Computed values

1. CoRuPd [R-3m, no. 166]: r2SCAN net magnetic moment 0.00 μB/atom
2. CsK<sub>2</sub>Mg<sub>3</sub>F<sub>9</sub> [Cmcm, no. 63]: r2SCAN+rVV10 net magnetic moment 0.00 μB/atom
3. Nb3Ag [Pm-3n]: r2SCAN (remark: the magnetic order is undecided) net magnetic moment 0.18 μB/atom
4. Li12Zr26N39 [P-3]: r2SCAN net magnetic moment 0.00 μB/atom
5. BiInS<sub>3</sub> [P321, no. 150]: r2SCAN+rVV10 net magnetic moment 0.00 μB/atom
6. Na<sub>4</sub>CuCl<sub>5</sub> [P3m1, no. 156]: r2SCAN net magnetic moment 0.00 μB/atom
7. KPd<sub>4</sub>Se<sub>2</sub>Br<sub>4</sub> [P-42m, no. 111]: r2SCAN net magnetic moment 0.00 μB/atom
8. KTi3Sn2Sb3 [P6/mmm]: r2SCAN+rVV10 net magnetic moment 0.00 μB/atom
9. KSc<sub>3</sub>O<sub>5</sub> [Pnma, no. 62]: r2SCAN+rVV10 net magnetic moment 0.00 μB/atom
10. NiB [P6<sub>3</sub>/mmc, no. 194]: PBEsol net magnetic moment 0.00 μB/atom
11. CuAlZrS<sub>4</sub> [P4<sub>1</sub>22, no. 91]: r2SCAN net magnetic moment 0.00 μB/atom
12. Cd2Si2As3P [C2]: B3LYP net magnetic moment 0.00 μB/atom
13. BeWO<sub>4</sub> [P3<sub>1</sub>21, no. 152]: r2SCAN+U net magnetic moment 0.00 μB/atom
14. Lu2SCl4 [Pnna]: r2SCAN net magnetic moment 0.00 μB/atom
15. K<sub>2</sub>Nb<sub>6</sub>P<sub>3</sub>S<sub>6</sub> [P-62m, no. 189]: r2SCAN net magnetic moment 0.00 μB/atom
16. Sr<sub>9</sub>Fe<sub>5</sub>WO<sub>21</sub> [Cm, no. 8]: r2SCAN+U (remark: the magnetic order is undecided) net magnetic moment 0.00 μB/atom